Mn$_7$Rb$_2$Se$_8$ (C2) by r2SCAN+rVV10 -> formation energy per atom -1.03 eV atom⁻¹
BiO$_6$RuTc (R3) by r2SCAN meta-GGA -> formation energy per atom -1.23 eV atom⁻¹
tungsten(IV) sulfide (WS$_2$) (R$\bar{3}$m) by r2SCAN+rVV10 -> formation energy per atom -0.90 eV atom⁻¹ [experiment: WS2 (C7, P63/mmc): formation enthalpy -259.4 kJ/mol, or -0.8962 eV/atom (298.15 K)]
Ca2YN2 (R-3m) by r2SCAN meta-GGA -> formation energy per atom -1.30 eV atom⁻¹
Pr2NCl3 (Ibam) by DFT (PBE) -> formation energy per atom -2.08 eV atom⁻¹
Br$_2$I$_2$Nb (C2/m) by r2SCAN+rVV10 -> formation energy per atom -0.78 eV atom⁻¹
ArNi2F6 (Fd-3m) by r2SCAN+rVV10 -> formation energy per atom -1.74 eV atom⁻¹
OTl (R$\bar{3}$m) by r2SCAN+rVV10 -> formation energy per atom -0.77 eV atom⁻¹
CsCuLa$_2$Se$_6$ (C2/m) by r2SCAN+rVV10 -> formation energy per atom -1.51 eV atom⁻¹
MnSnO4 (I41md) by r2SCAN+U -> formation energy per atom -1.84 eV atom⁻¹
Ag$_2$Cs$_2$S$_4$V (Ibam) by r2SCAN+rVV10 -> formation energy per atom -0.98 eV atom⁻¹
BaCo2Ga2 (I4/mmm) by r2SCAN meta-GGA -> formation energy per atom -0.11 eV atom⁻¹
POBr3 (Pnma) by r2SCAN+rVV10 -> formation energy per atom -0.85 eV atom⁻¹ [experiment: formation enthalpy -458.6 kJ/mol (298.15 K)]
PtCuGa (Imm2) by r2SCAN meta-GGA -> formation energy per atom -0.38 eV atom⁻¹
rock-salt BaS (Fm-3m) by r2SCAN+rVV10 -> formation energy per atom -2.45 eV atom⁻¹ [experiment: formation enthalpy -460 kJ/mol, or -2.38 eV/atom (298 K)]
BaNi5Sb3 (Cmcm) by r2SCAN meta-GGA -> formation energy per atom -0.38 eV atom⁻¹